Task: estimate the r²SCAN result for the Bi_Te defect in Ag3VTe4 in P-43m, no. 215 (1/16 substitution).
Answer: lattice constant a 6.410 angstrom, mean distance between the dopant and its 4 nearest neighbours 2.764 angstrom and relative change in volume per atom 0.081 %

Q: What does PBEsol give for Ti3Ir2NiGa3 in P-62m, no. 189?
A: The B_0 is 190 GPa.